DFT results

r²SCAN+rVV10 gives monoclinic LiCuGeS3 (P2_1/m, #11) a mean atomic volume of 19.5 Å³ per atom.